Simulation summary

DD-PBE0 on HSE06 geometries gives the complex formed by tantalum on the zirconium site and yttrium on the zirconium site (Ta_Zr–Y_Zr) in monoclinic zirconium oxide (charge +1, spin 1/2, about C1 symmetry, nucleus: Zr with 7 O at 2.03 to 2.34 Å, 2.17 Å from the atom with the most spin) (remark: the isotropic part is numerically unsure by about 3 MHz; the isotropic part lacks core polarization) a ⁹¹Zr isotropic hyperfine coupling constant of 9.97 MHz.